compound & functional & result \\
\hline
F-43m InP(110) on Fm-3m GeTe(110) & r2SCAN+rVV10 & work of interfacial separation 0.85 J/m^2; shortest nearest-neighbour distance across the interface 2.57 Å; interfacial dipole -0.17 eV \\
I4/mmm Ca4As2O(001) on Pnna GeAsSe(001) & r2SCAN+rVV10 & work of interfacial separation 0.48 J/m^2; shortest nearest-neighbour distance across the interface 3.09 Å; interfacial dipole -0.81 eV \\
Ge$_{3}$N$_{4}$ (10$\bar{1}$0) on a BaSnO$_{3}$ (110) substrate & r2SCAN+rVV10 & work of interfacial separation 1.69 J/m^2; shortest nearest-neighbour distance across the interface 1.83 Å; interfacial dipole 1.37 eV \\
Fe(110) on N-ended TaN(11−21) (ε-TaN structure) & r2SCAN+rVV10 & work of separation (WoS) 3.38 J/m^2; work of adhesion W$_{ad}$ (at most 2γ_metal) 3.38 J/m^2; angle of contact 79 deg; interface spacing 1.43 Å \\